First-principles data

Formula & Space group & Case & Theory & Remark & Result \\
\hline
F at an interstitial site in amorphous InGaZnO$_4$ formed by cooling at 3 K/ps & - & site where it relaxes to a fluoride ion in the -1 charge state, d(F–Ga) = 2.08 Å, d(F–Zn) = 2.15, 2.17 Å, E$_F$ = E$_C$, μ_F = ½E(F$_2$) & HSE06 & a learned potential made the glass; not checked against measurements; one site in one model & E$_f$ (q = -1) -3.17 eV \\
2×1-reconstructed Si(001) with a single atomic layer of Ge at the surface, otherwise H-saturated & - & reaction SiH2* → Si* + H2(g) (elimination from an adsorbed fragment; the group's H leaves with one of its own H atoms) bridging neighbouring atoms of two dimers in one row (Ge and Ge), surface supercell of 2.36 nm² & ωB97M-V//r²SCAN+rVV10 & not checked against measurements & reaction energy ΔE$_r$ to the isolated products 1.40 eV; reaction energy to the adsorbed products, before desorption 1.37 eV; energy required to desorb the gaseous product 0.03 eV \\
[Ge(C$_6$H$_4$O$_2$)(OH)$_4$]2- in aqueous media & - & octahedral, singlet, ligand bound by 2 phenolic O; ligand, in any protonation state: catecholate & ωB97M-V/SMD//B3LYP-D4 with no outer waters & - & E(HOMO) -7.272 eV; LUMO energy (may be a diffuse state) 0.904 eV; implicit-solvent free energy of solvation -835.0 kJ mol⁻¹; dipole moment (origin at the center of mass) 4.78 D \\
regular Si-Si bond near the SiO$_2$/Si$_{0.75}$Ge$_{0.25}$(001) interface with Si$_{0.75}$Ge$_{0.25}$ strained to Si & - & 1.6 Å deep in Si$_{0.75}$Ge$_{0.25}$ from interface 1, site coordinated by 1 O and 3 Si & HSE06 & one site in one model; this method missed its lab check & isotropic Si-29 hyperfine coupling constant of the atom with the largest spin density, charge state +1 -278.3 MHz \\
reaction Ru(CH2CHCHCH2)(PhEt)* → Ru(CH2CHCHCH)(PhEt)* + H* on Ru(10-11) & - & PhEt: ethylbenzene & RPBE//rev-vdW-DF2 & this method puts whole depositions too far uphill & reaction energy at infinite separation of the adsorbed species -0.01 eV \\
diffusion of the Ni self-interstitial along the Σ9 (221)[1-10] symmetric tilt grain boundary in CsCl-type NiAl & - & - & RPBE & not checked against measurements & defect segregation energy, E$_{seg}$, from the NiAl bulk to the boundary (negative for attraction) -3.63 eV \\
Hf$_{0.5}$Zr$_{0.5}$O$_2$ in the polar orthorhombic phase (space group Pca2_1, No. 29) with uncompensated V_O on 1.56% of O sites & - & single-domain (001) epitaxial film at -2% in-plane biaxial strain, single Hf$_{16}$Zr$_{16}$O$_{63}$ SQS, 1 ∥ long axis, 3 ∥ polarization defined relative to the fluorite phase & r²SCAN+rVV10 & not checked against measurements & d33,f (clamped film, out-of-plane) -2.70 pm/V \\
reaction Sc(MeCp)2* → Sc(cyclo[C(CH2)CHCHCHCH])(MeCp)* + H* on Al/Sc-terminated Al3Sc(111) & - & - & rev-vdW-DF2 & this method missed its lab check & barrier height from the adsorbed reactant to the transition state 1.24 eV \\
isolated neutral In–Xe atom pair & - & lowest state found, referenced to the free atoms & scalar-relativistic r²SCAN & not checked against measurements & interatomic potential at 2.4 Å 2.193 eV; interatomic potential at 2.6 Å 1.087 eV; interatomic potential at 2.8 Å 0.507 eV; interatomic potential at 3 Å 0.209 eV; interatomic potential at 3.25 Å 0.039 eV; interatomic potential at 3.5 Å -0.023 eV \\
BH$_3$ on α-cristobalite SiO$_2$(101) with 2.4 trimethylsiloxy and 2.4 OH groups per nm² & - & molecular adsorbate, areal density 0.61 nm⁻² & ωB97M-V//r²SCAN+rVV10 & not checked against measurements; distant slab atoms move, so it may depend on the cell's size; one of several forms of this termination; counts from the monomer, though the vapour can be largely dimers; at best metastable, as a reacted form is lower in r2SCAN+rVV10 & adsorption energy, defined as E(adsorbate/surface) − E(surface) − E(free adsorbate) -0.79 eV \\
CoSi2 & - & (335) surface, fluorite structure, unreconstructed, terrace ending in a whole Si-Co-Si layer, vicinal to (111), lowest-energy edge termination in PBEsol at midway chemical potentials, whose least coordinated atom is Si with 5 neighbours, with 1 more Si atom per period than the crystal and its terraces would have & r²SCAN+rVV10 on rescaled PBEsol geometries & not checked against measurements & specific surface energy (chemical potentials midway between the pure elements' limits) 2.19 J m⁻² \\
dissociation of adsorbed AlH$_3$(N(CH$_3$)$_3$) into adsorbed AlH$_3$ and adsorbed N(CH$_3$)$_3$ on Al/Co-terminated CoAl(110) & - & - & r²SCAN+rVV10//rev-vdW-DF2 & this method puts whole depositions too far uphill; the slab's lower magnetic state isn't used & reaction energy at infinite separation of the adsorbed species 0.37 eV \\
hydrogen transfer step MeC(NiPr)2* + NH$_3$* → MeC(NiPr)(NHiPr)* + NH$_2$* on Co(0001) & - & HiPr-amd: N,N'-diisopropylacetamidine, iPr-amd: N,N'-diisopropylacetamidinate & optB88-vdW//rev-vdW-DF2 & the same calculation in rev-vdW-DF2 missed its lab check & reaction barrier referenced to the separately adsorbed reactants 1.08 eV \\
CHF$_2$CF$_2$⁻ + CH$_2$F dissociation channel of gas-phase CHF$_2$CF$_2$CH$_2$F⁻ (a loose complex of fragments) & - & parent molecule: 1,1,2,2,3-pentafluoropropane & ωB97M-V//ωB97X-D3(BJ) & not checked against measurements; the ion is at best metastable & E$_{diss}$ at 0 K 2.38 eV \\
amorphous oxide of In and Zn in the atomic ratio 2:1 & - & In atom (neighbours O at 2.06, 2.08, 2.10, 2.19 and 2.23 Å; nearest metal Zn at 3.20 Å; 4.65 Å from the defect) at an O vacancy (charge +1; the missing O was bonded to 1 In and 3 Zn; nearest metals Zn at 1.9 Å, Zn at 2.4 Å, In at 2.4 Å, Zn at 2.5 Å and In at 3.3 Å) & LAK on r²SCAN geometries & not checked against measurements; a learned potential made the glass; the isotropic part lacks core polarization; this form is never the stable one in HSE06 & ¹¹⁵In hyperfine tensor average (A$_{xx}$ + A$_{yy}$ + A$_{zz}$)/3 -39.1 MHz; principal hyperfine parameter A$_{ii}$ of ¹¹⁵In (smallest in magnitude) -38.3 MHz; principal ¹¹⁵In hyperfine coupling constant of intermediate magnitude -39.3 MHz; strongest principal hyperfine coupling to the indium-115 nucleus -39.6 MHz \\
gaseous Ir(NMe2)2 & - & name: bis(dimethylamido)iridium & r²SCAN-D4//ωB97X-D3(BJ) & not checked against measurements & VIE 7.12 eV; vertical electron affinity EA_v 0.86 eV; adiabatic electron affinity 0.96 eV; VDE of the anion 0.91 eV \\
Si-N bond-breaking reaction in wet etching of silicon nitride (modeled as a Si(NHSiH$_3$)$_2$(OH)-NHSiH$_3$ cluster) by aqueous OH⁻ with N(CH$_3$)$_4$⁺ & - & 1 M pre-complexed etchant, +3 explicit H2O, associative route & LC-ωPBE-D3(BJ)/SMD//B3LYP-D4 & this method missed its lab check; the change with temperature is unreliable; ωB97M-V's Si-N barriers are far below those from measured etch rates & log10 of the pseudo-first-order Eyring rate constant per bond in s⁻¹ at 80 °C and 1 mol/L preassociated etchant 3.5 \\
bare RuAl(110) & - & surface Al atom (bonded to 6 Ru and Al, and to 2 F of the adsorbate; 0.2 Å above the adsorbate-free surface's top heavy atom) beside reacted WF6 (split into F4W (on Al and Ru) and 2 × F (on Al and Ru)), coverage 1.00 per nm² & r²SCAN on r²SCAN+rVV10 geometries & other products may be lower & Bader atomic charge q(Al) in the electronic ground state 2.10 e; Bader charge of Al with the core hole (hole charge included) 1.17 e \\
dissociation of adsorbed CH$_3$C(CH)CH$_3$ into CH$_3$C(C)CH$_3$* and H* on Al-terminated Al$_3$Ti(110) & - & - & harmonic transition-state theory on rev-vdW-DF2 & this method missed its lab check on barriers & log10 of the forward rate constant in s⁻¹ at 200 °C 9.3; log10 of the forward rate constant in s⁻¹ at 300 °C 10.0; log10 of the forward rate constant in s⁻¹ at 400 °C 10.5; log10(k$_{rev}$/s⁻¹) at 300 °C, per site at unit coverages 10.9 \\
WSi2 & I4/mmm & free-standing 1.78 nm thick (101) film, 18 atomic layers, both faces Si-terminated and cut 0.99 Å above the next W layer, 300 K, current along [1-1-1] & PBEsol on rescaled r²SCAN geometries & not checked against measurements & ballistic electrical conductance per unit transverse length 7.93 G₀/nm; ballistic Landauer conductance per cross-sectional area G/A 0.345 ×10¹⁵ S/m²; ballistic conductance per area normalized to the bulk value 2.06; conductivity relative to bulk at the same constant relaxation time 0.874 \\
amorphous oxide of In and Ga in the atomic ratio 1:1 & - & O atom (bonded to 1 In and 2 Ga at 1.83 to 2.09 Å), quenched structure 3, no defects & r²SCAN with semicore states & such values missed their lab check; a learned potential made the glass & C_Q(¹⁷O) 5.77 MHz \\
gallium arsenide GaAs & - & (Si$_\text{As}$–H$_\text{i}$) defect complex, charge 0, nearly C3v symmetry, local vibrational mode: the 3rd highest of 6, mainly a stretch of Ga-Si & HSE06 at r²SCAN's lattice & - & harmonic mode frequency ω (64-site supercell, Brillouin zone sampled at one point) 415 cm^-1 \\
hydroxylated α-Al$_2$O$_3$(0001) with 15.3 bridge-bonded OH per nm², in which 10.2 OH per nm² have been substituted by Br & - & cell area 1.37 nm² & r²SCAN+rVV10 & a rebuilt layer, which a real surface needn't reach; from a provisional projection & back-bond strength as mean ICOHP before modification, Al–O bonds that stay intact at surface Al bonding to 1 added Br -4.74 eV; final-state average ICOHP of the unbroken back bonds to O of surface Al atoms having 1 added Br neighbors -5.00 eV \\
gaseous SeCl(SH) & - & name: chloro(sulfanyl)selenium & ωB97X-D3(BJ) & - & zero-point energy 0.311 eV \\